{"formula": "hydroxylated cubic bixbyite In2O3(111) with 3.4 bridging OH groups per nm²", "case": "reaction OH* + AcOH → OAc* + H2O (surface group's replacement), 1.78 nm² cell", "xc": "ωB97M-V//r²SCAN+rVV10", "remark": "not checked against measurements", "reaction energy (from the separated reactants to the separated products, at the best site found) [eV]": -0.97}
{"formula": "metal–insulator–metal stack of o-Hf0.5Zr0.5O2 and two W(001) contacts, enriched in oxygen by 6.0 atoms per nm²", "case": "Hf atom (bonded to 6 O at 2.01 to 2.23 Å; 2.1 Å from the defect's centre; 3.1 Å into the orthorhombic Hf0.5Zr0.5O2 from the electrode's outer plane that the polarization points away from) at an O vacancy (1.4 Å outside the electrode's outer plane that the polarization points away from) in a stack", "xc": "r2SCAN", "remark": "one small model of the interface; the stack has a lower, rebuilt form; atoms move off their sites; the defect has rebonded away from its first site", "Bader charge of Hf (ground state) [e]": 2.66, "gain of electrons on the atom with a core hole (in the bands within about 1 eV of the Fermi level)": 0.33}
{"formula": "interstitial O in amorphous Ga-Zn oxide (Ga:Zn = 1:1)", "case": "mean over sites", "xc": "HSE06 (relaxed in HSE06)", "remark": "a learned potential made the glass; not checked against measurements, and a related check on crystals missed", "transition level below conduction band (0/-1) [eV]": 1.15, "transition level below conduction band (-1/-2) [eV]": 1.77, "transition level above valence band (0/-2) [eV]": 1.50, "transition level above valence band (0/-1) [eV]": 1.81, "transition level above valence band (-1/-2) [eV]": 1.19}
{"formula": "homogeneous gas-phase protolytic reaction between Si(CH3)2(OH)2 and H2O producing Si(CH3)(OH)3 and CH4", "xc": "ωB97X-D3(BJ)", "Si-O distance (new bond in the first product) [Å]": 1.65, "Si-O Mayer bond order (new bond in the first product)": 1.21, "Hirshfeld charge on the Si in the first product [e]": 0.52, "H-C distance (new bond in the second product) [Å]": 1.10, "H-C Mayer bond order (new bond in the second product)": 1.00}